Calculated properties

At the r2SCAN meta-GGA level, La₂N₂S (space group #12) shows a density of 5.88 g cm⁻³, a formation energy ΔEcp relative to the most competing phases of 22 meV/atom and an energy of cohesion of 5.85 eV/atom.
At the r2SCAN meta-GGA level, yttrium gallium garnet (Y₃Ga₅O₁₂) shows a shear modulus of 90 GPa and an E-modulus of 231 GPa. Experiment gives it a shear modulus of 92 GPa (garnet, single crystal, average from measured elastic constants, Brillouin scattering) and a Young's modulus of 235 GPa (garnet, single crystal, average from measured elastic constants, Brillouin scattering).
At the r2SCAN meta-GGA level, TiRhZn (space group P4/nmm) shows a formation energy from the elements of -0.6 eV/atom.
At the r2SCAN meta-GGA level, CaCd2O3 (space group Immm) (temperature: 900, carriers: holes, doping: 19) shows a ratio of the maximum p-type power factor along the best axis to the worst-axis power factor at the same carrier concentration (AMSET, 900 K) of 4.7, a p-type zT_max at 900 K for an assumed κ_lat of 0.85, a deformation potential constant for holes of 1.2 eV, a high-frequency dielectric constant used as input to AMSET of 4.8, a zero-frequency dielectric constant ε(0) given to AMSET of 16.1 and an effective polar-mode energy Epo of 61 meV.